Compound, Space group, Theory, Remark, Formation energy [eV per atom], observed
Ti2Cd, I4/mmm, AM05, -, -0.14, -
AgGaO2, "I-42d, tetragonal", PBEsol, -, -1.17, -
Y3AuAl3Ge2, "P-62m, hexagonal", HSE06, -, -0.81, -
K2H2S, C2/c, LDA, -, -0.79, -
Li2AgSn, "Fm-3m, cubic", r²SCAN, -, -0.29, -
In2B2N3As, Pmm2, PBEsol, -, 0.02, -
CaMgSi2Al, "I-4m2, tetragonal", PBEsol, -, -0.29, -
Ir3Pb2Al, "P4/mmm, tetragonal", AM05, doubtful: it includes the strain energy of another functional's geometry, 0.11, -
ScAgS2, "R-3m, rhombohedral", r²SCAN, -, -1.44, -
NbSnSeTe3, "P3m1, trigonal", r2SCAN+rVV10, -, -0.30, -
Pt5Sn, "P-62m, hexagonal", optB86b-vdW, -, -0.21, -
AgSn2P3, "Cc, monoclinic", r²SCAN, doubtful: it includes the strain energy of another functional's geometry, -0.01, -
LuScCu4O8, "I-4, tetragonal", MACE-MPA-0 (machine-learned potential), -, -1.79, -
MgRu2ZnGa2, "P-3m1, trigonal", HSE06, -, -0.26, -
ZrTiNSe, "R3m, rhombohedral", r²SCAN, -, -1.55, -
Sn5Si, P-62m, PET-MAD-S 1.6 (machine-learned potential), -, 0.44, -
Ga2Sb2TeS3Se2, "P1, triclinic", MACE-MPA-0 (machine-learned potential), -, -0.35, -
CoS, F-43m, OFR2, -, -0.39, "CoS (P63/mmc): formation enthalpy -82.8 kJ/mol, or -0.429 eV/atom"
W3Te5S, "Cm, monoclinic", rev-vdW-DF2, doubtful: it includes the strain energy of another functional's geometry, -0.17, -
Cd3ZnSe4, R3m, mBEEF, -, -0.68, -
CdSiSb2, "I-42d, tetragonal", LDA, -, 0.08, -
TlSnGaF6, "P3, trigonal", PET-MAD-S 1.6 (machine-learned potential), -, -2.54, -
AgZn2InS4, "I-42m, tetragonal", SevenNet-0 (machine-learned potential), -, -0.61, -
Pb2Si3C3, "Pm, monoclinic", LDA, -, 0.37, -
AuIn2, "I4/mcm, tetragonal", r²SCAN, -, -0.19, "AuIn2 (Fm-3m): formation enthalpy -18 kcal/mol, or -0.26 eV/atom (298.15 K)"
In3Au3AlAs7, "R3m, rhombohedral", PBEsol, -, 0.02, -
Hg3PbS3Te, "Pmn21, orthorhombic", PBEsol, -, -0.21, -
CaMgRh2N2, "P4/mmm, tetragonal", WC, -, -0.63, -
ScNiF6, "R-3, rhombohedral", r²SCAN, -, -3.06, -
CuSbS, "Pnma, orthorhombic", HSE06, -, -0.24, -
SrNbNO2, P4mm, HSE06, -, -2.42, -
HgIn2Se4, P-42m, revTPSS, -, -0.43, -